DFT results

compound	symmetry	system	theory	result
Ag2W2O7	P-1	-	r2SCAN with independent particles and HSE06's gap, at long wavelengths	long-wave birefringence by independent particles 0.106; long-wave refractive index by independent particles 2.19
OsGaAl	P4/nmm	-	r2SCAN+rVV10	volume 13.8 Å³/atom
LaVMnB6	Imm2	-	r2SCAN	volume 9.9 Å³/atom
6R-PbI2	R-3m	carriers: electrons	full matrix elements in PBEsol, on HSE06's bands	electron mobility from full matrix elements 38 cm²/(V s)